First-principles data

4H-SiC (P63mc), Au_i defect, 4H polytype, charge +2, spin 1/2, about Cs symmetry, nucleus: Si with 4 C at 1.84 to 1.89 Å, 1.84 Å from the atom with the most spin, mean of 2 alike by HSE06 (remark: the isotropic part lacks core polarization) => A_iso(²⁹Si) 23.6 MHz, silicon-29 dipolar hyperfine coupling constant (A∥ − A_iso)/2 0.26 MHz
diamond cubic Si (Fd-3m), Se_Si–S_Si complex, charge +1, spin 1/2, about C3v symmetry, nucleus: Si with 4 Si at 2.35 to 2.36 Å, 4.62 Å from the atom with the most spin, mean of 3 alike by PBEsol on HSE06 geometries (remark: probably depends on the cell's size; sensitive to the k-mesh; the isotropic part lacks core polarization) => A_iso(²⁹Si) -13.1 MHz, silicon-29 dipolar hyperfine coupling constant (A∥ − A_iso)/2 -0.28 MHz